Calculated properties

## L12 Pt3Ag (Pm-3m), Re substituting for Pt, 1 in 24
LDA results
remark: doubtful: it includes the strain energy of another functional's geometry
substitutional energy: 0.49 eV

## CoAl2 intermetallic (P4/mmm, tetragonal), substitutional germanium impurity at the aluminum site, 1-in-16 replacement
BEEF-vdW results
remark: doubtful: it includes the strain energy of another functional's geometry
substitutional energy: 0.61 eV

## Se2Cl (C2/m, monoclinic), substitutional tellurium impurity at the selenium site (3-fold site), 1-in-24 replacement
HSE06+D3(BJ) results
remark: doubtful: it includes the strain energy of another functional's geometry
substitutional energy: -0.23 eV

## MgCu2O3 (magnesium copper oxide) (Pmmn, orthorhombic), substitutional tantalum impurity at the magnesium site, 1-in-8 replacement
N12 results
remark: doubtful: it includes the strain energy of another functional's geometry
substitutional energy: -1.51 eV